{"formula": "AlB2-type HfB2", "case": "ε_biax = +0.75% in the (10-10) plane", "xc": "HSE06", "remark": "without LO-TO splitting", "maximum zone-center phonon frequency (no LO-TO splitting) [cm^-1]": 832}
{"formula": "SrRu2P2", "sg": "No. 69", "xc": "MACE-MPA-0 (machine-learned potential)", "cell volume per atom [Å³/atom]": 18.6}
{"formula": "InAl2P3", "sg": "No. 44", "xc": "PBE0", "calculated minimum vertical band gap [eV]": 3.086}
{"formula": "SrAg2Al", "sg": "No. 160", "xc": "r2SCAN", "(ρλ)_ab [10⁻¹⁶ Ω m²]": 9.650, "c-axis resistivity–mean free path product [10⁻¹⁶ Ω m²]": 55.49}
{"formula": "Mg2V2IBr7", "sg": "Cm", "xc": "rVV10", "remark": "not the ground state", "orientationally averaged effective hole mass (harmonic average) [m₀]": 2.756, "G_Hill [GPa]": 11.96, "Young's modulus (Voigt–Reuss–Hill average) [GPa]": 30.56, "highest zone-center phonon frequency of the computed cell [cm^-1]": 265.2, "largest atomic spin magnetic moment [μ_B]": 2.655, "mixing enthalpy with respect to P2/m MgVI4 and P2/m MgVBr4 [meV/atom]": 5.178}
{"formula": "Cu2GeSTe2", "sg": "Imm2", "case": "-1.5% uniaxial strain along [001]", "xc": "HSE06", "calculated energy band gap [eV]": 0.00}
{"formula": "Cu2ZnPbSe4", "sg": "No. 82", "case": "at 4 GPa", "xc": "PET-OMat-S (machine-learned potential)", "softest optical mode frequency at q = 0 (negative if unstable) [cm^-1]": 52.04}
{"formula": "Cu6Se3S", "sg": "R3", "xc": "MACE-MPA-0 (machine-learned potential)", "incompressibility [GPa]": 55}
{"formula": "Sc2CS", "sg": "No. 160", "case": "ε_biax = +1% in the (0001) plane", "xc": "HSE06", "calculated minimum vertical band gap [eV]": 1.444}
{"formula": "ZrMo2S8", "sg": "No. 164", "xc": "LDA", "cell volume per atom [Å³/atom]": 23.3}
{"formula": "CaYCuSe3", "sg": "Cmcm", "xc": "HSE06", "E_f [eV per atom]": -1.72}
{"formula": "CuAu-ordered InGaP2", "sg": "No. 115", "case": "uniaxially strained by -1% along [001]", "xc": "rVV10", "calculated energy band gap [eV]": 0.55, "observed": "unstrained InGaP2 (phase not stated): band gap 1.86 eV (lattice-matched to GaAs; varies with ordering)"}
{"formula": "Ti4RuPd", "sg": "P4/mmm", "xc": "BEEF-vdW", "DOS within ~0.4 eV of EF [states/eV per atom]": 0.833}
{"formula": "HfRh4Zn2Ga", "sg": "No. 123", "xc": "PET-MAD-S 1.6 (machine-learned potential)", "E_f [eV per atom]": -0.79}
{"formula": "orthorhombic NiGe", "sg": "Pnma", "case": "-3% biaxial strain in the (001) plane", "xc": "rMS-RPBEl", "DOS within ~0.2 eV of EF [states/eV per atom]": 0.360}
{"formula": "Ta3W2V", "sg": "No. 123", "xc": "LDA", "DOS within ~0.2 eV of EF [states/eV per atom]": 1.071}
{"formula": "ZrPdGa", "sg": "No. 187", "case": "in the unit cell of NbPdGa", "xc": "PBEsol", "c-axis resistivity–mean free path product [10⁻¹⁶ Ω m²]": 5.415}
{"formula": "In4AlP4Sb", "sg": "No. 44", "case": "uniaxially strained by -0.75% along [010]", "xc": "LDA", "cell volume per atom [Å³/atom]": 25.3}
{"formula": "KLuSe2", "sg": "No. 164", "case": "ε_biax = -1% in the (10-10) plane", "xc": "PET-MAD-S 1.6 (machine-learned potential)", "cell volume per atom [Å³/atom]": 27.8}
{"formula": "NaIrTe2", "sg": "P-3m1", "xc": "HLE17", "orientationally averaged effective hole mass (harmonic average) [m₀]": 0.685}
{"formula": "Pb4Se3Te", "sg": "No. 166", "xc": "r2SCAN", "cell volume per atom [Å³/atom]": 30.7}
{"formula": "Zn3InAlS6", "sg": "No. 146", "xc": "HSE06", "calculated energy band gap [eV]": 3.16}
{"formula": "YScO4", "sg": "No. 8", "case": "ε_biax = +2% in the (010) plane", "xc": "r2SCAN", "softest optical mode frequency at q = 0 (negative if unstable) [cm^-1]": 161.7, "mean high-frequency relative permittivity": 4.186, "static refractive index n(0) averaged over directions": 2.046}
{"formula": "LiCuIn2Te4", "sg": "No. 121", "xc": "evGW@r2SCAN", "calculated energy band gap [eV]": 1.10}
{"formula": "YMn2Ga2", "sg": "No. 139", "xc": "r2SCAN", "remark": "not the ground state", "cell volume per atom [Å³/atom]": 18.7}
{"formula": "ScCuAg2", "sg": "No. 99", "xc": "SevenNet-0 (machine-learned potential)", "incompressibility [GPa]": 88}
{"formula": "Ti4C2GeCd", "sg": "No. 187", "xc": "WC", "remark": "doubtful: it includes the strain energy of another functional's geometry", "E_f [eV per atom]": -0.77}
{"formula": "SrO3", "sg": "No. 41", "xc": "r2SCAN", "E_f [eV per atom]": -1.51}
{"formula": "ZrZnPb2", "sg": "No. 123", "case": "at 1.5 GPa", "xc": "HSE12s+SOC", "calculated energy band gap [eV]": 0.00}
{"formula": "BaLa2O2", "sg": "No. 139", "xc": "BLYP", "remark": "doubtful: it relaxed to a cell whose proportions differ from the given one's by over 8%", "calculated energy band gap [eV]": 0.00}
{"formula": "BeMg3Te4", "sg": "No. 121", "xc": "MACE-MPA-0 (machine-learned potential)", "G_Hill [GPa]": 15.90, "Young's modulus (Voigt–Reuss–Hill average) [GPa]": 42.81, "C11 [GPa]": 59.04, "C12 [GPa]": 38.61, "C13 [GPa]": 40.75, "C33 [GPa]": 59.79}
{"formula": "AlN", "sg": "No. 216", "case": "+2% biaxial strain in (001), no Poisson relaxation", "xc": "LDA", "energy difference ΔE with respect to the unstrained lattice [meV/atom]": 11.37, "direction-averaged in-plane stress σip (positive for tension) [GPa]": 8.605}